At the r2SCAN meta-GGA level, Ca₅N₂S₂ (C2/m) (evaluated at temperature T = 300 K) shows a median mean free path of heat carriers of 30 nm, a v_median of heat-carrying phonons of 3.8 km/s and a τ_median of heat-conducting phonons of 6.2 ps. According to r2SCAN+rVV10, SnVS₃ (Pnma) (evaluated at temperature T = 300 K) has a median mean free path of heat carriers of 10 nm, a v_median of heat-carrying phonons of 1.8 km/s and a τ_median of heat-conducting phonons of 5.6 ps. At the r2SCAN meta-GGA level, olivine-type calcium orthogermanate (evaluated at temperature T = 600 K) shows a median mean free path of heat carriers of 21 nm, a v_median of heat-carrying phonons of 3.3 km/s and a τ_median of heat-conducting phonons of 5.2 ps. At the r2SCAN meta-GGA level, sodium cuprate(III) (C2/m) (evaluated at temperature T = 600 K) shows a median mean free path of heat carriers of 9.8 nm, a v_median of heat-carrying phonons of 4.0 km/s and a τ_median of heat-conducting phonons of 2.1 ps.